Simulation summary

Ir3 Mn2 Pt2 (I4/mmm) / r2SCAN meta-GGA / E_f: -0.35 eV/atom
Al1 As6 Be1 Li1 Si3 (P21) / r2SCAN meta-GGA / E_f: -0.33 eV/atom
Mg1 Sc2 Te4 (R-3m) / r²SCAN+rVV10 / E_f: -1.27 eV/atom
Hf8 P4 S1 Si5 (Cmcm) / r2SCAN meta-GGA / E_f: -1.07 eV/atom
B4 Bi1 O12 Sc3 (C2/c) / r2SCAN meta-GGA / E_f: -2.95 eV/atom
Li2PbTeO6 (Pnn2) / r²SCAN+rVV10 / E_f: -1.53 eV/atom
Mg4Se3S (I-42m) / r²SCAN+rVV10 / E_f: -1.49 eV/atom
sodalite-type Sr4Al6O12Te / r2SCAN meta-GGA / E_f: -3.23 eV/atom
Li1 N3 Zr2 (C2/c) / r2SCAN meta-GGA / E_f: -1.69 eV/atom
Li3Ga5N6 (R3m) / HSE06 hybrid DFT / E_f: -0.50 eV/atom
Pd14 Y5 (P-1) / r2SCAN meta-GGA / E_f: -0.85 eV/atom
L21 YbPd2Sn / r2SCAN meta-GGA / E_f: -0.80 eV/atom
La1 O8 Tl1 W2 (P2) / r2SCAN meta-GGA / E_f: -2.55 eV/atom
Pd3Cu21Ag2Au10 (C2/m) / r2SCAN meta-GGA / E_f: -0.05 eV/atom
AgMg23Cd7GaO32 (Cm) / r²SCANh / E_f: -2.40 eV/atom
O3 Ra1 Ti1 (Pm-3m) / r²SCAN+rVV10 / E_f: -3.35 eV/atom
As34 Co12 K3 Sn2 (C2/m) / r2SCAN meta-GGA / E_f: -0.29 eV/atom
Be1 Mo1 Ti2 (P4/mmm) / r2SCAN meta-GGA / E_f: -0.10 eV/atom
Be2GaGeSiN5 (C2) / r2SCAN meta-GGA / E_f: -0.96 eV/atom
UHfC2 (R-3m) / r2SCAN meta-GGA / E_f: -0.66 eV/atom
Ga1 Ge1 Ni2 (P21) / r2SCAN meta-GGA / E_f: -0.27 eV/atom
B1 Ga1 Ta1 (Cmcm) / r2SCAN meta-GGA / E_f: -0.43 eV/atom
Be1 Bi18 C1 In4 Zr30 (P-31m) / r2SCAN meta-GGA / E_f: -0.47 eV/atom
BiAs (Pnma) / r²SCAN+rVV10 / E_f: 0.00 eV/atom